DFT results

TiPb2SiO6 in P4/mmm
functional: mBJ
mh* (harmonic average over directions): 0.515 m_e

NbInBa4O8 in C2/m, at 3 GPa
functional: DFT-PBE
remark: doubtful
mh* (harmonic average over directions): 1.753 m_e

ordered Sn0.5Si0.5C in P3m1
functional: DFT (LDA)
mh* (harmonic average over directions): 0.543 m_e
Hill-averaged shear modulus GH: 134.7 GPa
E_Hill: 323.1 GPa
C11: 371.4 GPa
C12: 97.37 GPa

Cu2InGaO4 in P-3m1, at 6 GPa
functional: DFT-PBE
remark: doubtful
mh* (harmonic average over directions): 3.175 m_e

SnGe3Se3Te in Pm
functional: rev-vdW-DF2
mh* (harmonic average over directions): 0.351 m_e

wurtzite gallium monophosphide
functional: DFT-PBE
mh* (harmonic average over directions): 0.242 m_e
experiment: GaP (cubic, F-43m): hole mass = 0.6 m_e

tungsten dinitride in Fd-3m, +1.5% uniaxial strain along [001]
functional: DFT-PBEsol
remark: doubtful
mh* (harmonic average over directions): 0.207 m_e

PtNa2C2 in P-3m1
functional: DFT-PBE
remark: doubtful
mh* (harmonic average over directions): 0.524 m_e

AuYNa2Cl6 in Fm-3m, at 6 GPa
functional: optB88-vdW
mh* (harmonic average over directions): 0.633 m_e

vacancy-ordered double perovskite potassium hexabromostannate(IV) in Fm-3m, -0.8% biaxial strain in the (001) plane
functional: DFT-PBEsol
remark: doubtful
mh* (harmonic average over directions): 0.992 m_e

ordered Sc0.25In0.75N in Cm, +2.4% biaxial strain in the (001) plane
functional: DFT-PBE
remark: doubtful
mh* (harmonic average over directions): 0.328 m_e

anatase titanium(IV) oxide in I4_1/amd, -3% biaxial strain in the (110) plane
functional: LDA (VWN)
remark: doubtful
mh* (harmonic average over directions): 1.347 m_e
experiment: unstrained TiO2 (anatase, I41/amd): hole mass = 0.8 m_e (298 K)